DFT results

compound & space group & case & theory & result & experimental value \\
\hline
LaNbO$_4$(010) surface & Cmc2$_1$, no. 36 & - & r2SCAN & surface formation energy 0.76 J/m^2 & - \\
HgZn$_6$O$_7$ & C2, no. 5 & - & r²SCAN+rVV10 & formation enthalpy -1.46 eV per atom & - \\
Mg3Pt5B & P-62m & - & r2SCAN & bulk modulus B$_0$ 160 GPa & - \\
ordered Ba$_{0.875}$Ca$_{0.125}$O$_2$ & I4/mmm, no. 139 & - & r2SCAN & ρ 5.41 g/cm³; energy relative to competing phases 37 meV/atom; cohesive energy 4.63 eV per atom & - \\
Ra3SnSi3Se & Cm & - & r²SCAN+rVV10 & bulk modulus B$_0$ 34 GPa & - \\
tetragonal SrMoO$_4$ & - & F substitutional on O & the study of a defect in HSE06 (with r²SCAN's lattice and size correction) & F donor level below the conduction band minimum (HSE06) 1.73 eV; depth of the deepest CTL from the closest band edge (HSE06 hybrid functional) 1.73 eV & - \\
K$_2$La$_8$O$_8$Te$_5$ & I4/mmm, no. 139 & - & r2SCAN & calculated minimum vertical gap between the valence and conduction bands 2.45 eV & - \\
NaHg2AlO4 & P2/c & - & r2SCAN & ρ 6.77 g/cm³; cohesive energy 3.65 eV per atom & - \\
SnSb$_2$I$_2$ & P-3m1, no. 164 & - & DD-r²SCANH with spin-orbit coupling & E$_g$^dir − E$_g$ (DD-r2SCANH) 0.12 eV & - \\
CdZn2Sn3N6 & Pna21 & - & the study of doping limits (r²SCAN+rVV10, against HSE06's band edges) & CBM energy minus n-type Fermi-level pinning energy -1.48 eV; p-type doping limit relative to the valence band maximum 1.45 eV & - \\
HfRuIrIn(100) surface & F-43m, no. 216 & - & PBEsol & surface formation energy 2.58 J/m^2 & - \\
SnF4 & I4/mmm & - & the RPA on parting layers (on PBEsol's orbitals, with r²SCAN+rVV10's spacing and relaxation) & ACFDT-RPA exfoliation energy E$_{exf}$ 21.0 meV Å⁻² & - \\
fluorite-type NiSi$_2$ & - & - & r2SCAN & ρ 4.89 g/cm³; energy relative to competing phases -30 meV/atom; cohesive energy 5.01 eV per atom; electronic density of states at the Fermi level N(E$_F$) 0.27 per eV per atom & density = 4.859 g/cm³ (C1, X-ray) \\
Ba$_2$ScZrO$_5$F & P4mm, no. 99 & - & HSE06 & calculated minimum vertical gap between the valence and conduction bands 4.77 eV; ρ 5.78 g/cm³; energy relative to competing phases 39 meV/atom & - \\
KAlW$_2$O$_8$ & P-3m1, no. 164 & - & r2SCAN & magnetic moment per atom 0.00 μ_B/atom & - \\
Hf$_4$PdAu & Cmmm, no. 65 & - & r2SCAN & ρ 14.21 g/cm³; energy relative to competing phases 7 meV/atom; cohesive energy 5.98 eV per atom; electronic density of states at the Fermi level N(E$_F$) 0.64 per eV per atom & - \\
Li$_8$CdSn$_4$Te$_3$S$_{10}$ & C2, no. 5 & - & the study of doping limits (r²SCAN, against HSE06's band edges) & CBM energy minus n-type Fermi-level pinning energy 1.03 eV & - \\
NbMo6S8 & P1 & - & r2SCAN & site magnetic moment (max.) 0.51 μ_B; saturation magnetic polarisation J$_s$ 0.00 T; magnetic energy difference ΔE = E$_{other}$ − E$_{FM}$ (lowest-energy other order) -5 meV per magnetic atom & - \\
MnFeCo(001) surface & P2$_1$/m, no. 11 & - & r2SCAN & surface formation energy 2.71 J/m^2 & - \\
MnGa$_{15}$As$_{15}$Se & R3m, no. 160 & - & r2SCAN & G-modulus 43 GPa; Young's modulus (Y) 108 GPa & - \\
KGaTi$_3$O$_8$ & P2/m, no. 10 & - & a learned potential, on slabs that it relaxed and DFT didn't & weighted surface energy ⟨γ⟩ from the Wulff construction (slabs optimised with an ML potential, not with DFT) 0.86 J/m^2; percentage area of the dominant form in the equilibrium habit, from slabs optimised with a machine-learned interatomic potential and not DFT 30 %; equilibrium crystal shape (ECS) flatness (slabs relaxed by ML potential, not DFT) 1.47; elongation of the equilibrium crystal shape from slabs relaxed with a machine-learned potential rather than DFT 1.29; Wulff shape sphericity (MLIP-relaxed slabs, no DFT relaxation) 0.89 & - \\
BeGeAs2 & Pca21 & (320) surface & r2SCAN & surface formation energy 0.94 J/m^2 & - \\
Cs$_4$NbAlAs$_4$ & I222, no. 23 & H interstitial defect & the study of a defect (r²SCAN+rVV10, against HSE06's band edges) & formation energy of the defect with the Fermi level at mid-gap, under growth conditions that favour it 1.47 eV & - \\
NiSnO$_3$ & R3c, no. 161 & - & r²SCAN+U & volume per atom 11.0 A^3/atom & - \\